crystal; space group; system; method; remark; result
boron monoselenide; #166; -; r2SCAN+D3(BJ); -; harmonic mean of the directional hole effective masses 0.546 m_e
Ti₂Cr; #139; (001) in-plane biaxial strain of +1.5%; SCAN; -; "DOS within ~0.2 eV of E_F 1.579 states/eV per atom; average v_F 2.522 10⁵ m/s; strain energy 5.155 meV per atom; mean in-plane normal stress in the tension-positive convention 3.612 GPa"
Mn₆O; #162; -2.25% strain along the [112̄0] axis, no transverse cell relaxation; r2SCAN; -; "DOS within ~0.2 eV of E_F 1.020 states/eV per atom; strain energy 7.320 meV per atom; tension-positive uniaxial stress -10.40 GPa"
Pt₃SSe₃Te₂; #8; -; HSE06; -; calculated E_gap 0.0 eV
μ-Ta₇Co₆; -; (0001) in-plane biaxial strain of +1%; PBEsol; -; atomic volume 14 Å³ per atom
Ti3Pd5; P4/mmm; -; r2SCAN; -; "elastic stiffness constant C33 271.6 GPa; elastic stiffness constant C44 62.33 GPa; ν_H 0.376"
Ba₃Mg₂Cu₂Bi₄; #164; -; HSE06; -; enthalpy of formation -0.7 eV per atom
Ca₃Ag₂Sn₂As₄; #164; -; rev-vdW-DF2; -; DOS within ~0.4 eV of E_F 0.166 states/eV per atom
ordered AlGeTe₀.₇₅S₀.₂₅; #6; -; HSE12; -; calculated E_gap 1.5 eV
TaNbN; #129; -; PBEsol; without LO-TO splitting; highest-frequency Γ mode without LO–TO splitting 590 1/cm
PdAgZnIn; F-43m; -; HSE06; -; "elastic stiffness constant C44 48.43 GPa; ν_H 0.399"
Hf₂PtS₂Se₄; #8; +2% uniaxial deformation along [001]; GW (G0W0@PBEsol); -; calculated E_gap 1.5 eV
Ti₂SnSe₆; #12; -; HSE06; -; calculated E_gap 0.5 eV
ordered Sr₀.₅Ca₀.₅AuF₄; #97; -; r2SCAN; -; enthalpy of formation -2.6 eV per atom
Hf2ZrNbS8; P3m1; +1.6% uniaxial strain along [1-100], other dimensions held; HSE06+D3(BJ); doubtful: the run may have ended in a false, metastable or unconverged electronic or spin state; DOS within ~0.4 eV of E_F 0.154 states/eV per atom
AlRuO₃; #221; -; r2SCAN; -; real refractive index (193 nm) 2.115